Calculated properties

Li2VCoAs2 [P-4m2] / PBEsol+Gutzwiller / quasiparticle mass renormalisation m*/m$_{DFT}$ within the Gutzwiller approximation (GA) 1.17 / T-linear electronic heat capacity coefficient per formula unit within the Gutzwiller approximation (GA) 11.1 mJ/(mol K²) / Gutzwiller rms local moment √⟨m_z²⟩ at the most magnetic site 1.74 μB
Ni$_9$H [P$\bar{3}$m1, #164], u: 3.0 / PBEsol+Gutzwiller with U = 3 eV / quasiparticle mass renormalisation m*/m$_{DFT}$ within the Gutzwiller approximation (GA) 1.07 / T-linear electronic heat capacity coefficient per formula unit within the Gutzwiller approximation (GA) 65.9 mJ/(mol K²) / Gutzwiller rms local moment √⟨m_z²⟩ at the most magnetic site 1.22 μB
CaLaNi$_{10}$ [P6/mmm, #191], u: 8.5 / PBEsol+Gutzwiller with U = 8.5 eV / quasiparticle mass renormalisation m*/m$_{DFT}$ within the Gutzwiller approximation (GA) 1.27 / T-linear electronic heat capacity coefficient per formula unit within the Gutzwiller approximation (GA) 50.5 mJ/(mol K²) / Gutzwiller rms local moment √⟨m_z²⟩ at the most magnetic site 1.14 μB